First-principles data

| compound | symmetry | system | functional | remark | result |
|---|---|---|---|---|---|
| MoAl5 | R-3c | r2SCAN structure | PBEsol | - | ballistic conductance per area (across the (0001) plane) 0.378 ×10¹⁵ S/m²; ballistic conductance per area (across the (10-10) plane) 0.346 ×10¹⁵ S/m²; ballistic conductance per area (across the (11-20) plane) 0.342 ×10¹⁵ S/m²; ballistic conductance per area (across the (10-11) plane) 0.348 ×10¹⁵ S/m² |
| Mo6LuS8 | R-3 | r2SCAN structure | r²SCAN | - | mean Fermi velocity 2.11 ×10⁵ m/s |
| MoCl5(ads) on Si-terminated t-MoSi2(112) (H precoverage = 7.3 nm⁻²) | - | 1.24 nm² cell | optB88-vdW//rev-vdW-DF2 | the same calculation in rev-vdW-DF2 missed its lab check on clean surfaces; the layer rearranges into a higher form than its reference, and a lower one may exist; it may split as it lands; an adsorbed state may be short-lived; it binds differently on the clean surface | change in adsorption energy from the clean surface (positive if weaker) 1.08 eV |
| otherwise H-covered Si(001)-2×1 | - | reaction Si3H8(g) → SiH(SiH3)2* + H* (dissociative adsorption) at neighbouring atoms of two dimers in one row (bare Si and bare Si), 2.36 nm² cell | r2SCAN+rVV10 | - | zero-point correction to the adsorption energy before reaction 0.02 eV; zero-point correction to the reaction energy (from the separated reactants to the product) 0.05 eV |
| gaseous Sb(NH2) | - | name: amidoantimony | binary-encounter-Bethe (BEB) theory on Hartree-Fock orbitals with an ωB97M-V threshold | not checked against measurements; a ground state's spin is unsure | electron-impact ionization rate coefficient (Maxwellian electrons, kT = 2 eV) 7.5e-16 m³/s; electron-impact ionization rate coefficient (Maxwellian electrons, kT = 3 eV) 4e-15 m³/s; electron-impact ionization rate coefficient (Maxwellian electrons, kT = 5 eV) 1.8e-14 m³/s; electron-impact ionization rate coefficient (Maxwellian electrons, kT = 10 eV) 7.1e-14 m³/s |
| α-Al2O3 | R-3c | defect pair of an oxygen interstitial and an oxygen interstitial (O_i–O_i), charge +1, spin 1/2, about C1 symmetry, nucleus: O with 1 O at 1.39 Å and 2 Al at 1.80 to 1.83 Å, part of the defect, 2.14 Å from the atom with the most spin | PBEsol on HSE06 geometries | - | isotropic ¹⁷O hyperfine coupling a -5.25 MHz; axial ¹⁷O hyperfine coupling b (A∥ = a + 2b) -14.3 MHz; quadrupole coupling eQVzz/h of ¹⁷O -16.1 MHz; net spin on the atom (in its Voronoi cell) 0.080 electrons |
| InGaZnO4 in the amorphous phase | - | O atom (neighbours Ga at 1.82 Å (which has 4 O), Ga at 1.84 Å (4 O), Ga at 2.01 Å (5 O); 2.35 Å from the defect) at interstitial H (charge -1; as H on metal; nearest metals In at 1.7 Å, Ga at 1.9 Å, Ga at 2.9 Å, In at 3.4 Å and In at 3.5 Å) | r²SCAN | not checked against measurements; a learned potential made the glass; usually not the lowest form at this charge; without the cell's charged background, about 0.2 eV higher per unit of positive charge; with the core hole its sign may differ | initial-state O 1s binding-energy shift (relative to its element's mean in the defect-free film) -0.36 eV; initial-state O 1s binding-energy shift (relative to the same atom without the defect) -0.80 eV |
| C | Fd-3m | Mg on C's site, charge 0, spin 1, about C3v symmetry | PBEsol on HSE06 geometries | not a gapped ground state in this method | net spin on all the C atoms 1.87 electrons; net spin on all the Mg atoms 0.13 electrons |
| zinc blende Si0.5Ge0.5 | - | hafnium in an interstitial position (Hf_i), an ordered alloy, in the lowest form on its migration path | r²SCAN | not checked against measurements | isotropic principal value of the elastic dipole (positive if it expands the crystal) (charge +1, Fermi level at the valence band top) 9.1 eV |
| gaseous ReO3Me | - | name: methyltrioxorhenium | ωB97M-V//ωB97X-D3(BJ) | - | Re 5d share of the extra electron's orbital in the relaxed anion 52 %; O 2p share of the extra electron's orbital in the relaxed anion 40 %; share of the extra electron's orbital in the relaxed anion that lies outside the free atoms' occupied shells 4 %; root-mean-square radius of the extra electron's orbital in the relaxed anion 1.5 Å |
| dried amorphous SiO2, with strained, exposed Si and 1.4 free OH per nm² | - | reaction Mo(CO)6 → MoC6O6* (in which the surface's Si-O bond parts), 1.45 nm² cell | ωB97M-V//r2SCAN+rVV10 | r2SCAN+rVV10 missed its lab check on barriers; one patch of a glass that a learned potential made; the slab has a lower form | activation barrier (from the adsorbed state) 1.60 eV; transition-state energy (relative to the separated reactants) 0.90 eV |
| gas-phase dissociative electron attachment e⁻ + TiMe4 → TiMe3⁻ + CH3 | - | - | CCSD(T)//ωB97X-D3(BJ) | not checked against measurements; a ground state's spin is unsure | thermochemical threshold energy at 0 K 2.30 eV |